amorphous multicomponent oxide with In, Ga and Zn cations in a mole ratio of 4:2:3, O atom (bonded to 1 In and 2 Ga; to 2 In and 2 Ga without the defect; 3.02 Å from the defect) at an O vacancy holding one H (charge +1; as H on metal; the missing O was bonded to 2 In and 1 Ga; nearest metals Ga at 1.7 Å, In at 2.2 Å, In at 2.3 Å, Zn at 2.7 Å and Zn at 3.5 Å) / LAK on r2SCAN geometries (remark: such values missed their lab check; a learned potential made the glass) / C_Q (e²qQ/h) of ¹⁷O: 6.00 MHz
cubic Al in Fm3̄m, [100] tensile test under a steady hydrostatic tensile preload of 2 GPa, otherwise free to deform, stress and strain zeroed after preloading / r²SCAN (remark: past the first instability in r2SCAN) / ΔH at tensile strain ε = 35%: 314.4 meV atom⁻¹
4H-SiC, interstitial Cu atom (Cuᵢ) / HSE06 (remark: a lower state may be missing; this method missed its lab check) / highest stable charge state: 1 e / lower limit of the stable charge states: 0.00 e
BCl₂* dissociation to BCl* + Cl* at the (0001) surface of cobalt / RPBE//rev-vdW-DF2 (remark: the saddle has no imaginary mode on a rigid slab; the saddle is mainly another motion than the bond's breaking) / intrinsic activation energy of the surface step, from the adsorbed reactant: 0.03 eV
AlMe2Cl adsorbed on bare AlN(10-10), coverage 1.08 per nm², reacted: split into AlCH3Cl (on Al and N) and CH3 (on Al), 1 Al-C bond opened / r2SCAN+rVV10 (remark: not checked against measurements; counts from the monomer, though the vapour can be largely dimers; other products may be lower) / adsorption energy with surface reaction, referenced to the gas-phase molecule (exothermic negative): -3.80 eV
monoclinic ordered In₀.₁₂₅Al₀.₈₇₅N in Cm, interstitial Ta atom (Taᵢ), atomically ordered alloy / DD-RSH-CAM (remark: a lower state may be missing; spin-orbit coupling matters here, and is left out; less sure for a partly filled d or f shell; a charge may not be stable; this method missed its lab check) / (2+/1+) double donor level above the valence band: 3.93 eV / (2+/1+) double donor level below the conduction band: 1.29 eV / (1+/0) donor level above the valence band: 4.17 eV / donor ionization energy (1+/0): 1.05 eV
2H-MoTe2 in P63/mmc, Ge on Te's site / r2SCAN+rVV10 / unpaired-spin count for q = 0: 0.0
amorphous multicomponent oxide with In, Ga and Zn cations in a mole ratio of 2:2:1, O atom (bonded to 1 In, 1 Ga and 1 Zn at 1.86 to 2.12 Å), defect-free, melt-quenched sample 7 / LAK on r2SCAN geometries (remark: such values missed their lab check; a learned potential made the glass) / C_Q (e²qQ/h) of ¹⁷O: 3.75 MHz